First-principles data

Calculations on a Ga atom (with a share of the trapped electrons; neighbours O at 1.82, 1.90 and 1.93 Å; nearest metal In at 2.72 Å; 1.63 Å from the defect) at an O vacancy (charge 0; the missing O was bonded to 2 In and 1 Ga; nearest metals Ga at 1.6 Å, In at 1.7 Å, In at 2.5 Å, In at 3.5 Å and In at 3.5 Å) in a-InGaZnO4 cooled at a rate of 270 × 10¹² K/s with r2SCAN meta-GGA (remark: a learned potential made the glass) yield a s-electron gain inside the atomic sphere vs. the same atom with no defect of 0.09.